DFT results

La2MnCoSi2 (space group #115), +2.4% uniaxial strain along [110] by MACE-MPA-0 (machine-learned potential) → E_strain 3.784 meV atom⁻¹, uniaxial normal stress (compression negative) 2.445 GPa
PbSnO3 (lead metastannate) (space group #38), -3% uniaxial strain along [001], other dimensions held by PBE → E_strain 8.346 meV atom⁻¹, uniaxial normal stress (compression negative) -6.291 GPa
Zr3CN2 (space group #164), +2.25% uniaxial strain along [1-100], other dimensions held by MACE-MPA-0 (machine-learned potential) → E_strain 8.860 meV atom⁻¹, uniaxial normal stress (compression negative) 9.759 GPa
InGaPSb (space group Pmm2), -0.8% biaxial strain in the (001) plane by PET-OMAD-S+D3(BJ) (machine-learned potential) → E_strain 0.761 meV atom⁻¹, average in-plane stress (tensile positive) -0.597 GPa
aurivilliusite (Hg2OI), +0.8% uniaxial strain along [100] by LDA → E_strain 0.292 meV atom⁻¹, uniaxial normal stress (compression negative) 0.493 GPa
wurtzite ZnS (space group P63mc), +1% biaxial strain in the (0001) plane by Stillinger-Weber (force field) → E_strain 1.113 meV atom⁻¹, average in-plane stress (tensile positive) 0.902 GPa
NaCl-type lanthanum phosphide, -3% biaxial strain in the (001) plane by PBE → E_strain 31.59 meV atom⁻¹, average in-plane stress (tensile positive) -6.526 GPa
niningerite (magnesium sulfide), -1.5% uniaxial strain along [001], other dimensions held by SevenNet-l3i5 (machine-learned potential) → E_strain 1.632 meV atom⁻¹, uniaxial normal stress (compression negative) -1.999 GPa
Y-123 (YBa2Cu3O7), +0.75% shear strain between [010] and [100] by PET-OMat-S (machine-learned potential) → E_strain 0.207 meV atom⁻¹, tangential stress 0.634 GPa
Lu2ScInN4 (space group #119), -2.25% biaxial strain in the (110) plane, other dimensions held by MACE-MPA-0 (machine-learned potential) → E_strain 20.58 meV atom⁻¹, average in-plane stress (tensile positive) -12.15 GPa
TaW4 (space group #12), +2.4% biaxial strain in the (001) plane, other dimensions held by PET-OMat-S (machine-learned potential) → E_strain 34.35 meV atom⁻¹, average in-plane stress (tensile positive) 13.20 GPa
hexagonal mercuric oxide, +1.5% uniaxial strain along [1-100] by PBE+D3(BJ) → E_strain 0.422 meV atom⁻¹, uniaxial normal stress (compression negative) 0.543 GPa
ordered In0.5Al0.5Bi (space group #115), +1.6% biaxial strain in the (001) plane by rSCAN → E_strain 3.014 meV atom⁻¹, average in-plane stress (tensile positive) 0.866 GPa
In2GaP3 (space group Imm2), +6.75% shear strain between [010] and [001] by PBEsol → E_strain 16.52 meV atom⁻¹, tangential stress 3.329 GPa
In2Ga2SSe3, 2D sheet, +1.5% biaxial strain in its plane by PBEsol → E_strain 3.183 meV atom⁻¹, avg. in-plane σ2D (tension > 0) 1.131 N/m
Zr2GeSiS2 (space group #115), -1.6% biaxial strain in the (001) plane by PET-OMat-S (machine-learned potential) → E_strain 7.328 meV atom⁻¹, average in-plane stress (tensile positive) -4.304 GPa
ordered W0.5Mo0.5Te2, 2D sheet, -0.8% biaxial strain in its plane by SevenNet-l3i5 (machine-learned potential) → E_strain 1.485 meV atom⁻¹, avg. in-plane σ2D (tension > 0) -0.817 N/m
HfSnO4 (space group #65), +1.6% biaxial strain in the (010) plane, other dimensions held by PET-OMat-S (machine-learned potential) → E_strain 10.32 meV atom⁻¹, average in-plane stress (tensile positive) 7.811 GPa
ScInAl2N4 (space group #10), +1.2% shear strain between [001] and [010] by PBEsol → E_strain 0.773 meV atom⁻¹, tangential stress 2.043 GPa
M'-dysprosium tantalate, -1% uniaxial strain along [010] by CHGNet 0.3.0 (machine-learned potential) (remark: not the ground state) → E_strain 0.491 meV atom⁻¹, uniaxial normal stress (compression negative) -1.171 GPa
ordered InAs0.75Sb0.25 (space group #38), -3% biaxial strain in the (001) plane by PET-OMat-S (machine-learned potential) → E_strain 11.37 meV atom⁻¹, average in-plane stress (tensile positive) -1.988 GPa
ordered Cd0.25Zn0.75O (space group #8), +2% uniaxial strain along [100] by PET-OMAD-S+D3(BJ) (machine-learned potential) → E_strain 1.335 meV atom⁻¹, uniaxial normal stress (compression negative) 1.744 GPa
SnSi5C6 (space group P3m1), -1.2% biaxial strain in the (0001) plane by MACE-MPA-0 (machine-learned potential) → E_strain 5.241 meV atom⁻¹, average in-plane stress (tensile positive) -6.152 GPa
Ba2PbSn3O9 (space group #123), +2% uniaxial strain along [100] by PBE → E_strain 3.372 meV atom⁻¹, uniaxial normal stress (compression negative) 3.851 GPa
NbRu3O8 (space group #65), +2% biaxial strain in the (100) plane, other dimensions held by GFN1-xTB (tight binding) → E_strain 9.277 meV atom⁻¹, average in-plane stress (tensile positive) 6.560 GPa
Cs2CuScCl6 (space group #164), -0.5% biaxial strain in the (11-20) plane by SevenNet-l3i5 (machine-learned potential) → E_strain -1.419 meV atom⁻¹, average in-plane stress (tensile positive) -0.284 GPa
spinel magnesium gallate (space group #227), -3% biaxial strain in the (001) plane, other dimensions held by GFN1-xTB (tight binding) → E_strain 14.80 meV atom⁻¹, average in-plane stress (tensile positive) -7.699 GPa
Zn5SSe3Te (space group #44), +0.8% biaxial strain in the (001) plane by RPBE → E_strain 0.646 meV atom⁻¹, average in-plane stress (tensile positive) 0.502 GPa
ZnHgSeTe (space group #25), +1.5% biaxial strain in the (001) plane by PET-MAD-S 1.6+D3(BJ) (machine-learned potential) → E_strain 1.936 meV atom⁻¹, average in-plane stress (tensile positive) 0.723 GPa
RuCoAl2 (space group #123), +2.25% shear strain between [110] and [001] by MACE-MPA-0 (machine-learned potential) → E_strain 2.348 meV atom⁻¹, tangential stress 2.643 GPa
SnGeSeTe (space group #160), +3% uniaxial strain along [0001] by r2SCAN → E_strain 1.525 meV atom⁻¹, uniaxial normal stress (compression negative) 0.539 GPa
In3AlSb2As2 (space group #5), -1.6% biaxial strain in the (100) plane by MACE-MPA-0+D3(BJ) (machine-learned potential) → E_strain 2.598 meV atom⁻¹, average in-plane stress (tensile positive) -0.881 GPa